Calculated properties

We ran PBEsol+DMFT on tetragonal Hf₂TiCrN₄ [I-4m2] and found that its maximum PM-phase persistent d-shell moment is 2.755 μ_B and its largest instantaneous d-shell moment m_inst is 3.068 μ_B.
We ran PBEsol+DMFT on neutral V_Ni in tetragonal MgRh₂NiN [P4/mmm] (30-atom cell) and found that its maximum PM-phase persistent d-shell moment is 0.130 μ_B and its largest instantaneous d-shell moment m_inst is 1.207 μ_B.
We ran PBEsol+DMFT on trigonal V₂WMoTe₈ [P3m1] and found that its maximum PM-phase persistent d-shell moment is 0.783 μ_B and its largest instantaneous d-shell moment m_inst is 2.007 μ_B.
We ran PBEsol+DMFT on the (110) surface of NbAuAl [I4mm] (8.4 Å film) and found that its maximum PM-phase persistent d-shell moment is 0.325 μ_B, its largest instantaneous d-shell moment m_inst is 1.824 μ_B and its quasiparticle mass enhancement 1/Z is 1.190.
We ran PBEsol+DMFT on Ga substituting for Pt in IrCo2Pt [P4/nmm] (1 in 8) and found that its maximum PM-phase persistent d-shell moment is 0.887 μ_B and its largest instantaneous d-shell moment m_inst is 1.683 μ_B.
When a (0001) slab of hexagonal RhNi₃ [P6₃/mmc] (6.1 Å film) is calculated with PBEsol+DMFT, the maximum PM-phase persistent d-shell moment is 0.474 μ_B, the largest instantaneous d-shell moment m_inst is 1.237 μ_B and the quasiparticle mass enhancement 1/Z is 2.272.
We ran PBEsol+DMFT on Sb_Si (site 2 of 3) in cubic Fe₁₁Si₅ [Pm-3m] (20% Sb) and found that its maximum PM-phase persistent d-shell moment is 2.455 μ_B and its largest instantaneous d-shell moment m_inst is 2.678 μ_B.
We ran PBEsol+DMFT on a (0 0 1) slab of orthorhombic FeRh₂Al₈ [Immm] (16.0 Å film) (remark: not the ground state) and found that its maximum PM-phase persistent d-shell moment is 0.692 μ_B, its largest instantaneous d-shell moment m_inst is 1.814 μ_B and its quasiparticle mass enhancement 1/Z is 1.612.
We ran PBEsol+DMFT on neutral V_Ag in orthorhombic AgCrTiS₄ [I2₁2₁2₁] (28-atom cell) and found that its maximum PM-phase persistent d-shell moment is 3.036 μ_B and its largest instantaneous d-shell moment m_inst is 3.276 μ_B.
When cubic TiIrCoAl [F-43m] is calculated with PBEsol+DMFT, the maximum PM-phase persistent d-shell moment is 0.695 μ_B and the largest instantaneous d-shell moment m_inst is 1.543 μ_B.
When Ni substituting for Pd in Cr3PdN [R-3m] (1 in 7) is calculated with PBEsol+DMFT, the maximum PM-phase persistent d-shell moment is 1.040 μ_B and the largest instantaneous d-shell moment m_inst is 2.324 μ_B.
When a (100)-oriented film of FePt₂Ni (about 9 Å thick, with Mn for the outermost Fe) is calculated with PBEsol+DMFT, the maximum PM-phase persistent d-shell moment is 4.100 μ_B and the largest instantaneous d-shell moment m_inst is 4.178 μ_B.
We ran PBEsol+DMFT on a (001)-oriented film of Ir₂RhAl₈ (about 11 Å thick (on the ordered crystal's own axes)) and found that its maximum PM-phase persistent d-shell moment is 0.045 μ_B, its largest instantaneous d-shell moment m_inst is 1.142 μ_B and its quasiparticle mass enhancement 1/Z is 1.012.
We ran PBEsol+DMFT on a (0 1 0) slab of triclinic VO₂ [P-1] (5.0 Å film) and found that its maximum PM-phase persistent d-shell moment is 1.886 μ_B and its largest instantaneous d-shell moment m_inst is 2.139 μ_B.
When W_Al in cubic FeAl [Pm-3m] (1 in 16) is calculated with PBEsol+DMFT, the maximum PM-phase persistent d-shell moment is 0.607 μ_B and the largest instantaneous d-shell moment m_inst is 1.730 μ_B.
We ran PBEsol+DMFT on Ta3Mo [P4/nmm] and found that its maximum PM-phase persistent d-shell moment is 0.127 μ_B and its largest instantaneous d-shell moment m_inst is 1.715 μ_B.
We ran PBEsol+DMFT on the (10-10) surface of AgMnSe2 [P-3m1] (9.8 Å film) and found that its maximum PM-phase persistent d-shell moment is 4.250 μ_B and its largest instantaneous d-shell moment m_inst is 4.324 μ_B.
When cubic CoAgAl₂ [Fm-3m] is calculated with PBEsol+DMFT, the maximum PM-phase persistent d-shell moment is 0.334 μ_B, the largest instantaneous d-shell moment m_inst is 1.348 μ_B and the quasiparticle mass enhancement 1/Z is 1.480.
When Zn_Mn in cubic YMn₃Al₄O₁₂ [Im-3] (1 in 6) is calculated with PBEsol+DMFT (remark: not the ground state), the maximum PM-phase persistent d-shell moment is 3.971 μ_B and the largest instantaneous d-shell moment m_inst is 4.053 μ_B.
We ran PBEsol+DMFT on neutral As_Bi in tetragonal Pd₅BiAs [P4/mmm] (28-atom cell) and found that its maximum PM-phase persistent d-shell moment is 0.032 μ_B and its largest instantaneous d-shell moment m_inst is 0.727 μ_B.
We ran PBEsol+DMFT on tetragonal Ta₂V [P4/mmm] and found that its maximum PM-phase persistent d-shell moment is 0.512 μ_B, its largest instantaneous d-shell moment m_inst is 1.918 μ_B and its quasiparticle mass enhancement 1/Z is 1.238.
When L10 CoPt is calculated with PBEsol+DMFT, the maximum PM-phase persistent d-shell moment is 1.243 μ_B and the largest instantaneous d-shell moment m_inst is 1.787 μ_B.
When SrCa2Nb3O9 [P-3m1] is calculated with PBEsol+DMFT, the maximum PM-phase persistent d-shell moment is 0.160 μ_B, the largest instantaneous d-shell moment m_inst is 1.496 μ_B and the quasiparticle mass enhancement 1/Z is 1.200.
When Mg_Mn in trigonal MoMnInC [P-3m1] (1 in 8) is calculated with PBEsol+DMFT, the maximum PM-phase persistent d-shell moment is 2.123 μ_B and the largest instantaneous d-shell moment m_inst is 2.706 μ_B.
We ran PBEsol+DMFT on neutral Heᵢ in monoclinic Al₂TaNbO₈ [Cm] (36-atom cell) and found that its maximum PM-phase persistent d-shell moment is 0.030 μ_B and its largest instantaneous d-shell moment m_inst is 1.372 μ_B.
We ran PBEsol+DMFT on a neutral Fe-on-Cr antisite in Mn2Cr3FeO8 [R-3m] (28-atom cell) and found that its maximum PM-phase persistent d-shell moment is 4.792 μ_B and its largest instantaneous d-shell moment m_inst is 4.813 μ_B.
We ran PBEsol+DMFT on neutral Ag_S (next to 1 Ag, 2 Cr and 1 Ta) in rhombohedral Ag₂Cr₃TaS₈ [R-3m] (28-atom cell) and found that its maximum PM-phase persistent d-shell moment is 3.249 μ_B and its largest instantaneous d-shell moment m_inst is 3.466 μ_B.
When trigonal Ni₂PtI₉ [P3] is calculated with PBEsol+DMFT, the maximum PM-phase persistent d-shell moment is 0.426 μ_B, the largest instantaneous d-shell moment m_inst is 1.025 μ_B and the quasiparticle mass enhancement 1/Z is 1.410.
We ran PBEsol+DMFT on tetragonal ZrCo₂As₂ [P4/nmm] and found that its maximum PM-phase persistent d-shell moment is 0.379 μ_B, its largest instantaneous d-shell moment m_inst is 1.401 μ_B and its quasiparticle mass enhancement 1/Z is 1.571.
We ran PBEsol+DMFT on hexagonal La₃Rh₂In₃ [P-62m] and found that its maximum PM-phase persistent d-shell moment is 0.000 μ_B, its largest instantaneous d-shell moment m_inst is 1.181 μ_B and its quasiparticle mass enhancement 1/Z is 1.028.
We ran PBEsol+DMFT on cubic Sr₂RuH₆ [Fm-3m] and found that its maximum PM-phase persistent d-shell moment is 0.019 μ_B and its largest instantaneous d-shell moment m_inst is 1.187 μ_B.
We ran PBEsol+DMFT on neutral Crᵢ in monoclinic AgTl₂CrCl₆ [C2/m] (30-atom cell) and found that its maximum PM-phase persistent d-shell moment is 3.932 μ_B and its largest instantaneous d-shell moment m_inst is 4.002 μ_B.